Calculated properties

compound & case & method & remark & stiffness matrix element C44 [GPa] & stiffness matrix element C55 [GPa] & stiffness matrix element C66 [GPa] \\
\hline
polar Pca2₁ phase of Hf$_{0.5}$Zr$_{0.5}$O$_2$ with 6.25 cat.% La and compensating vacancies on 1.56% of O sites & 0 GPa, Hf$_{15}$Zr$_{15}$La$_2$O$_{63}$ quasirandom supercell, single configuration, single domain, 1-axis on the long axis, 3-axis on the polarization vector as defined from cubic fluorite & r2SCAN & not checked against measurements & 85 & 75 & 109 \\